Calculated properties

We ran r²SCAN+rVV10 on an orthorhombic PtTe$_8$(137) slab [Fmmm, #69] and found that its workfunction is 4.62 eV.
When a tetragonal MgPd$_2$Ag(112) slab [I4/mmm, #139] is calculated with DFT (r2SCAN), the workfunction is 4.37 eV.
When a tetragonal TaB(116) slab [I4$_1$/amd, #141] is calculated with DFT (r2SCAN), the workfunction is 3.71 eV. As measured, TaB (Cmcm) has a work function of 2.9 eV.
We ran DFT (r2SCAN) on a tetragonal YCoC(102) slab [P4$_2$/mmc, #131] and found that its workfunction is 3.60 eV.
We ran DFT (r2SCAN) on a tetragonal WMo$_2$Tc$_3$Al(107) slab [P4/mmm, #123] and found that its workfunction is 4.74 eV.
When the (20-21) surface of Re3Ni [P63/mmc] (no spin) is calculated with DFT (r2SCAN), the workfunction is 5.07 eV.
We ran DFT (r2SCAN) on a D019 Ti$_3$Ga(30$\bar{3}$1) slab and found that its workfunction is 4.09 eV.
We ran r²SCAN+rVV10 on an orthorhombic Pt$_5$Zn$_4$Ga(111) slab [Cmmm, #65] and found that its workfunction is 4.88 eV.
We ran r²SCAN+rVV10 on an orthorhombic Sc$_2$BiTe(100) slab [Pbcm, #57] and found that its workfunction is 3.48 eV.
We ran DFT (r2SCAN) on the (112) surface of Ta3Ge [Cmcm] and found that its workfunction is 4.58 eV.
We ran r²SCAN+rVV10 on the (321) surface of W3Mo [Pm-3n] and found that its workfunction is 4.41 eV.
We ran DFT (r2SCAN) on the (10-12) surface of ScMgB4 [P6/mmm] and found that its workfunction is 3.67 eV.
When a (210) slab of modderite (CoAs) is calculated with DFT (r2SCAN), the workfunction is 4.99 eV.
When an orthorhombic Cu$_3$GeS$_4$(010) slab [Pmn2$_1$, #31] is calculated with r²SCAN+rVV10, the workfunction is 5.69 eV.
We ran r²SCAN+rVV10 on a monoclinic LaInBiSb(11$\bar{2}$) slab [P2$_1$/m, #11] and found that its workfunction is 3.94 eV.
We ran DFT (r2SCAN) on a rhombohedral ScSnP$_2$(10$\bar{1}$7) slab [R$\bar{3}$m, #166] and found that its workfunction is 4.61 eV.
When the (01-13) surface of V2CH [P-3m1] is calculated with DFT (r2SCAN), the workfunction is 3.90 eV.
We ran DFT (r2SCAN) on a CrSi2-type TaGe$_2$(10$\bar{1}$0) slab and found that its workfunction is 4.27 eV.
We ran DFT (r2SCAN) on a hexagonal ZrBeSi(11$\bar{2}$4) slab [P6$_3$/mmc, #194] and found that its workfunction is 4.19 eV.
We ran r²SCAN+rVV10 on a hexagonal YRu$_3$B$_2$(21$\bar{3}$0) slab [P6/mmm, #191] and found that its workfunction is 3.72 eV.
When the (011) surface of Hf3CoRh2Bi3 [Pnma] is calculated with DFT (r2SCAN), the workfunction is 3.41 eV.
When the (100) surface of PtCu3Be4 [I4/mmm] is calculated with DFT (r2SCAN), the workfunction is 5.10 eV.
When an orthorhombic CaMnB$_4$(211) slab [Pbam, #55] is calculated with DFT (r2SCAN), the workfunction is 3.78 eV.
We ran DFT (r2SCAN) on a D019 Co$_3$Pt(0001) slab [P6$_3$/mmc, #194] and found that its workfunction is 4.91 eV.
When a trigonal Mo$_5$Ru(10$\bar{1}$1) slab [P$\bar{3}$m1, #164] is calculated with r²SCAN+rVV10, the workfunction is 4.18 eV.
We ran DFT-PBEsol on an orthorhombic V$_2$H(110) slab [C222, #21] and found that its workfunction is 4.40 eV.
When a trigonal AuSn$_2$(0001) slab [P$\bar{3}$m1, #164] is calculated with r²SCAN+rVV10, the workfunction is 4.26 eV.
When a rhombohedral Bi$_3$S$_4$(0001) slab [R$\bar{3}$m, #166] is calculated with DFT (r2SCAN), the workfunction is 4.80 eV.
We ran DFT (r2SCAN) on the (332) surface of Mo2B [I4/m] and found that its workfunction is 4.51 eV.
When a cubic Fe$_2$Pd(100) slab [Fd$\bar{3}$m, #227] is calculated with DFT (r2SCAN), the workfunction is 4.08 eV.
We ran DFT (r2SCAN) on an orthorhombic Sc$_3$TiN$_4$(201) slab [Cmmm, #65] and found that its workfunction is 2.49 eV.
When a cubic ScZr$_3$Ru$_4$(100) slab [Im$\bar{3}$m, #229] is calculated with DFT (r2SCAN), the workfunction is 3.69 eV.